{"compound": "Br8 Cd1 In3 K3", "space_group": "R-3m", "method": "r2SCAN+rVV10", "energy above the ground-state hull [meV per atom]": 59, "energy of cohesion [eV per atom]": 2.84, "ρ [g/cm3]": 3.66}
{"compound": "A-site-ordered perovskite NdCu₃Ru₄O₁₂", "method": "r²SCAN", "remark": "metallic, and in good metals electrons carry most of the heat", "Pugh's ratio B/G": 2.59, "speed of longitudinal sound waves [km s⁻¹]": 6.94, "vt [km s⁻¹]": 3.50, "Debye sound velocity vD [km s⁻¹]": 3.93, "Debye temperature [K]": 536, "minimum lattice thermal conductivity κ_min [W/m·K]": 1.6}
{"compound": "Fe1 La2 O6 Tl1", "space_group": "P2₁/c", "method": "r²SCAN", "average spin moment per Fe atom including induced moments [Bohr magnetons]": 4.91}
{"compound": "Ga2 H8 K1 Rb1", "space_group": "R-3", "method": "r²SCAN", "basal-plane hole effective mass [m_0]": 3.3, "effective hole mass along the crystallographic c axis [m_0]": 6.9}
{"compound": "C₆H₁₂CaO₁₄P₂", "space_group": "P-1", "method": "r2SCAN+rVV10", "elastic constant C24 [GPa]": -5.0, "elastic constant C25 [GPa]": 2.9, "elastic constant C26 [GPa]": 2.3, "elastic constant C34 [GPa]": -2.7, "elastic constant C35 [GPa]": -9.6, "elastic constant C36 [GPa]": -1.9}
{"compound": "As2 Cu1 Fe2 H2 O10", "space_group": "P-1", "method": "HSE06", "computed minimum direct band gap [eV]": 3.34}
{"compound": "La1 Mn1 Se3", "space_group": "Pnma", "method": "r²SCAN", "saturation magnetisation μ_0M_s [T]": 0.40, "degree of spin polarisation at the Fermi energy [%]": 99}
{"compound": "Ir4 O15 Sr7", "space_group": "P2₁", "method": "r²SCAN", "5d-projected electron count per Ir site in the occupied bands": 6.7, "normalized first moment of the occupied Ir 5d projected density of states about the VBM [eV]": -3.85, "2p-projected electron count per O site in the occupied bands": 5.1, "normalized first moment of the occupied O 2p projected density of states about the VBM [eV]": -3.66}
{"compound": "C6H6MnN4S2", "space_group": "P21/c", "method": "r2SCAN+rVV10", "energy above the ground-state hull [meV per atom]": 245, "energy of cohesion [eV per atom]": 4.74, "ρ [g/cm3]": 1.70}
{"compound": "Fe1 Mo1 V2", "space_group": "P4/mmm", "method": "r²SCAN", "R at λ = 450 nm [%]": 59, "R at λ = 550 nm [%]": 61, "R at λ = 633 nm [%]": 59, "R at λ = 650 nm [%]": 58}
{"compound": "Ra1 Te2", "space_group": "C2/c", "method": "r2SCAN+rVV10 shifted to the HSE06 gap", "a-axis refractive index at 589 nm": 2.39, "b-axis refractive index at 589 nm": 1.88, "n(589 nm, E ⊥ ab)": 2.34}
{"compound": "Co1 Ni2 Zn3", "space_group": "Cmmm", "method": "r²SCAN", "remark": "metallic, and in good metals electrons carry most of the heat", "Pugh's ratio B/G": 2.39, "speed of longitudinal sound waves [km s⁻¹]": 5.30, "vt [km s⁻¹]": 2.75, "Debye sound velocity vD [km s⁻¹]": 3.08, "Debye temperature [K]": 403, "minimum lattice thermal conductivity κ_min [W/m·K]": 1.2}
{"compound": "CaCoP", "space_group": "P4/nmm", "method": "r2SCAN+rVV10", "⟨q_Bader⟩(Ca) [e]": 1.26, "⟨q_Bader⟩(Co) [e]": 0.03, "⟨q_Bader⟩(P) [e]": -1.30}
{"compound": "Au2 Bi5 Sr5", "space_group": "C2/m", "method": "r2SCAN+rVV10", "remark": "metallic, and in good metals electrons carry most of the heat", "Pugh's ratio B/G": 2.33, "speed of longitudinal sound waves [km s⁻¹]": 2.81, "vt [km s⁻¹]": 1.47, "Debye sound velocity vD [km s⁻¹]": 1.64, "Debye temperature [K]": 153, "minimum lattice thermal conductivity κ_min [W/m·K]": 0.31}
{"compound": "In3 La1 Mg1 Ru1", "space_group": "Pmma", "method": "r²SCAN", "K0 [GPa]": 70}
{"compound": "SbF3", "space_group": "C2/m", "method": "r2SCAN+rVV10", "effective mass of electrons [m_0]": 1.20}